DFT results

ZnFe2F6 (P42/mnm) by r2SCAN+U -> modulus of rigidity 35.4 GPa, Young's modulus 96.3 GPa, Poisson ratio 0.36, crystallographic density Dx 4.48 g cm⁻³, modulus of hydrostatic compression 112 GPa, universal anisotropic index 1.9
Rh4Zn (I4/m) by r²SCAN -> modulus of rigidity 113 GPa, Young's modulus 293 GPa, Poisson ratio 0.30, crystallographic density Dx 11.6 g cm⁻³, modulus of hydrostatic compression 242 GPa, universal anisotropic index 0.57